r2SCAN meta-GGA predicts that Si7C (space group P-43m, #215) (remark: doubtful: it includes the strain energy of another functional's geometry) has an energy of formation of 0.2 eV per atom. SevenNet-0 (machine-learned potential) gives Hf2ZrSiO8 (space group Pmm2, #25) an energy of formation of -3.0 eV per atom. PBE+D3(BJ) predicts that MoWP2Br2 (space group P-6m2, #187) has an energy of formation of 0.0 eV per atom. PET-OMAD-S+D3(BJ) (machine-learned potential) gives Ca4SbI5 (space group I4/mmm, #139) an energy of formation of -1.7 eV per atom. PBE+D3(BJ) gives Al2B4N5Sb (space group P3m1, #156) an energy of formation of -0.5 eV per atom. LAK predicts that WMoO6 (space group Cmm2, #35) (remark: doubtful: it includes the strain energy of another functional's geometry) has an energy of formation of -2.3 eV per atom. PBE+D3(BJ) gives Ba2AuGaF8 (space group P4mm, #99) an energy of formation of -2.6 eV per atom. PET-OMat-S (machine-learned potential) gives HgAl2S4 (space group I-4, #82) an energy of formation of -0.8 eV per atom. r2SCAN meta-GGA gives BaPbHf2O6 (space group P4/mmm, #123) an energy of formation of -3.2 eV per atom. GGA-PBE predicts that Ta2ZrSi6 (space group C222, #21) has an energy of formation of -0.5 eV per atom. GGA-PBE gives Ge2BiSb3Te8 (space group C222, #21) (remark: doubtful: it includes the strain energy of another functional's geometry) an energy of formation of 0.0 eV per atom. r2SCAN meta-GGA predicts that Sn4Pb4C5Ge3 (space group P3m1) (remark: doubtful: it includes the strain energy of another functional's geometry) has an energy of formation of 0.9 eV per atom. GGA-PBE gives Sb2MnFeO6 (space group R3, #146) (remark: not the ground state; doubtful: it includes the strain energy of another functional's geometry) an energy of formation of -1.4 eV per atom. MACE-MPA-0 (machine-learned potential) predicts that W3Ag (space group Cmmm) has an energy of formation of 0.3 eV per atom. r2SCAN+rVV10 predicts that TaVN (space group P4/nmm) (remark: doubtful: it includes the strain energy of another functional's geometry) has an energy of formation of -1.1 eV per atom. SevenNet-0 (machine-learned potential) gives Hf2ZrO6 (space group P-3m1, #164) an energy of formation of -3.4 eV per atom. GGA-PBE gives CrNiTe2 (space group P-3m1, #164) (remark: doubtful: it includes the strain energy of another functional's geometry) an energy of formation of -0.1 eV per atom. r2SCAN meta-GGA gives HfTaN (space group Pmn2_1, #31) (Pmn21 configuration, 42% heteroatomic pairs) an energy of formation of -1.2 eV per atom. WC gives Rb2Pt3S4 (space group Fmmm) an energy of formation of -0.8 eV per atom. GGA-PBE gives Sr2WO4 (space group I4/mmm, #139) (remark: doubtful: it includes the strain energy of another functional's geometry) an energy of formation of -2.5 eV per atom. DFT-LDA predicts that SnSi3Ge4 (space group P3m1, #156) (remark: doubtful: it includes the strain energy of another functional's geometry) has an energy of formation of 0.1 eV per atom. DFT-LDA gives Mn4CoP (space group P4/mcc, #124) (remark: doubtful: it includes the strain energy of another functional's geometry) an energy of formation of -0.1 eV per atom. GGA-PBEsol predicts that Ge2Bi2SeTe4 (space group Cm, #8) has an energy of formation of -0.1 eV per atom. GGA-PBE gives MoCo2 (space group Fd-3m) an energy of formation of 0.1 eV per atom.